compound; case; method; remark; mean anion shift relative to the cation sublattice [Å]; average dynamical charge per anion along the switching path [e]
Ti-doped polar orthorhombic HfO2 (Pca2₁) with Ti on 12.5% of cation sites; (111) film at -2% biaxial strain, one quasi-random Hf28Ti4O64 cell, uniform polarization reversal with oxygen crossing the cation planes, through Pbcm; r2SCAN+rVV10; -; 0.650; -2.03
ZrO2 (polar orthorhombic, No. 29) doped with Mg and Ta on 3.12% and 6.25% of the cation sites respectively; stress-free, one quasi-random Zr29Ta2MgO64 cell, uniform polarization reversal with oxygen crossing the cation planes, through Pbcm; r2SCAN+rVV10; -; 0.703; -2.02
Be-substituted polar orthorhombic Hf0.5Zr0.5O2 with Be on 3.12% of cation sites and 1.56% of the O sites vacant to compensate it; (001) film at -2% biaxial strain, one quasi-random Zr16Hf15BeO63 cell, uniform polarization reversal through the tetragonal structure; r2SCAN+rVV10; -; 0.506; -2.07
ZrO2 (polar orthorhombic, No. 29) doped with Zn and W on 3.12% and 3.12% of the cation sites respectively; stress-free, one quasi-random Zr30ZnWO64 cell, uniform polarization reversal with oxygen crossing the cation planes, through Pbcm; r2SCAN+rVV10; -; 0.709; -2.02
Y-substituted polar orthorhombic Hf0.5Zr0.5O2 with Y on 12.5% of cation sites and 3.12% of the O sites vacant to compensate it; (001) film at -2% biaxial strain, one quasi-random Hf14Zr14Y4O62 cell, uniform polarization reversal with oxygen crossing the cation planes, through Pbcm; r2SCAN+rVV10; -; 0.809; -1.96
La-substituted polar orthorhombic Hf0.25Zr0.75O2 with La on 12.5% of cation sites and 3.12% of the O sites vacant to compensate it; stress-free, one quasi-random Zr21Hf7La4O62 cell, uniform polarization reversal with oxygen crossing the cation planes, through Pbcm; r2SCAN+rVV10; "the polar phase is strongly distorted; includes an atom's hop to another site"; 0.851; -1.99
Be-substituted polar orthorhombic HfO2 with Be on 3.12% of cation sites and 1.56% of the O sites vacant to compensate it; (001) film at -2% biaxial strain, one quasi-random Hf31BeO63 cell, uniform polarization reversal with oxygen crossing the cation planes, through Pbcm; r2SCAN+rVV10; -; 0.721; -1.98
La-substituted polar orthorhombic HfO2 with La on 6.25% of cation sites and 1.56% of the O sites vacant to compensate it; (111) film at +1% biaxial strain, one quasi-random Hf30La2O63 cell, uniform polarization reversal with the polar and spacer layers swapping roles; r2SCAN+rVV10; -; 0.490; -1.94
ZrO2, polar orthorhombic Pca21 structure, O sublattice 3.12% vacant with no charge compensation; (111) film at +2% biaxial strain, Zr32O62 cell, uniform polarization reversal with oxygen crossing the cation planes, through Pbcm; r2SCAN+rVV10; -; 0.753; -2.03
Hf0.5Zr0.5O2 (polar orthorhombic, No. 29) doped with Ge and Ti on 3.12% and 3.12% of the cation sites respectively; stress-free, one quasi-random Hf15Zr15GeTiO64 cell, uniform polarization reversal with oxygen crossing the cation planes, through Pbcm; r2SCAN+rVV10; -; 0.741; -2.04
polar orthorhombic (Pca21) HfO2 with Y on 6.25% of the cation sites and compensating vacancies on 1.56% of the O sites; (111) film at -3% biaxial strain, one quasi-random Hf30Y2O63 cell, uniform polarization reversal with oxygen crossing the cation planes, through Pbcm; r2SCAN+rVV10; -; 0.671; -2.03
Zn and Si co-doped wurtzite AlN (16.7% and 16.7% of cation sites, respectively); (0001) film at -2% biaxial strain, one quasi-random Al32Zn8Si8N48 cell, uniform polarization reversal through the layered hexagonal structure; r2SCAN+rVV10; -; 1.273; -2.91
Hf0.5Zr0.5O2 (polar orthorhombic, No. 29) doped with Ge and Ce on 6.25% and 6.25% of the cation sites respectively; stress-free, one quasi-random Hf14Zr14Ge2Ce2O64 cell, uniform polarization reversal through the tetragonal structure; r2SCAN+rVV10; -; 0.452; -1.93